Simulation summary

With r2SCAN, we obtain for beta-AgVO3 [Cm] (at 300 K) a phonon frequency at which cumulative κ_lat reaches 50% of the total of 166 1/cm and a phonon frequency at which cumulative κ_lat reaches 90% of the total of 627 1/cm.
With r2SCAN, we obtain for bcc wolfram (evaluated at temperature T = 600 K) a phonon frequency at which cumulative κ_lat reaches 50% of the total of 136 1/cm and a phonon frequency at which cumulative κ_lat reaches 90% of the total of 181 1/cm.
With r²SCAN+rVV10, we obtain for triclinic In2MnSe3S [P1] (evaluated at temperature T = 300 K) a phonon frequency at which cumulative κ_lat reaches 50% of the total of 31 1/cm and a phonon frequency at which cumulative κ_lat reaches 90% of the total of 57 1/cm.
Calculations on MgZnSe2 [P-4m2] (at 600 K) with r²SCAN+rVV10 yield a phonon frequency at which cumulative κ_lat reaches 50% of the total of 46 1/cm and a phonon frequency at which cumulative κ_lat reaches 90% of the total of 99 1/cm.
Calculations on Ba2MnTeSe2 [Pnma] (at 300 K) with r²SCAN+rVV10 yield a phonon frequency at which cumulative κ_lat reaches 50% of the total of 35 1/cm and a phonon frequency at which cumulative κ_lat reaches 90% of the total of 81 1/cm.
Calculations on SrTa2O6 [Pnma] (at 300 K) with r2SCAN yield a phonon frequency at which cumulative κ_lat reaches 50% of the total of 72 1/cm and a phonon frequency at which cumulative κ_lat reaches 90% of the total of 195 1/cm.
Calculations on monoclinic Al4MnZnSe8 [C2] (evaluated at temperature T = 300 K) with r2SCAN yield a phonon frequency at which cumulative κ_lat reaches 50% of the total of 39 1/cm and a phonon frequency at which cumulative κ_lat reaches 90% of the total of 80 1/cm.
Calculations on cubic MnBa2TeO6 [Fm-3m] (evaluated at temperature T = 300 K) with r²SCAN+U yield a phonon frequency at which cumulative κ_lat reaches 50% of the total of 78 1/cm and a phonon frequency at which cumulative κ_lat reaches 90% of the total of 180 1/cm.
With r2SCAN, we obtain for cubic ZrRu2Si [Fm-3m] (evaluated at temperature T = 600 K) a phonon frequency at which cumulative κ_lat reaches 50% of the total of 141 1/cm and a phonon frequency at which cumulative κ_lat reaches 90% of the total of 225 1/cm.
With r2SCAN, we obtain for SrCaZnP2 [Cmc21] (at 300 K) a phonon frequency at which cumulative κ_lat reaches 50% of the total of 52 1/cm and a phonon frequency at which cumulative κ_lat reaches 90% of the total of 130 1/cm.
Calculations on monoclinic ScNiZnO4 [C2/c] (evaluated at temperature T = 300 K) with r²SCAN+U yield a phonon frequency at which cumulative κ_lat reaches 50% of the total of 66 1/cm and a phonon frequency at which cumulative κ_lat reaches 90% of the total of 188 1/cm.
Calculations on PdTiF6 [R-3] (at 600 K) with r2SCAN yield a phonon frequency at which cumulative κ_lat reaches 50% of the total of 48 1/cm and a phonon frequency at which cumulative κ_lat reaches 90% of the total of 151 1/cm.
With r2SCAN, we obtain for C49 titanium disilicide [Cmcm] (evaluated at temperature T = 600 K) a phonon frequency at which cumulative κ_lat reaches 50% of the total of 198 1/cm and a phonon frequency at which cumulative κ_lat reaches 90% of the total of 303 1/cm.
Calculations on hexagonal InAuS2 [P63/mmc] (evaluated at temperature T = 300 K) with r2SCAN yield a phonon frequency at which cumulative κ_lat reaches 50% of the total of 40 1/cm and a phonon frequency at which cumulative κ_lat reaches 90% of the total of 104 1/cm.
With r²SCAN+U, we obtain for orthorhombic Pt2PdFeO6 [Cmmm] (evaluated at temperature T = 600 K) a phonon frequency at which cumulative κ_lat reaches 50% of the total of 83 1/cm and a phonon frequency at which cumulative κ_lat reaches 90% of the total of 211 1/cm.
Calculations on rhombohedral zinc phosphorus triselenide (Zn2P2Se6) [R-3] (evaluated at temperature T = 300 K) with r²SCAN+rVV10 yield a phonon frequency at which cumulative κ_lat reaches 50% of the total of 31 1/cm and a phonon frequency at which cumulative κ_lat reaches 90% of the total of 115 1/cm.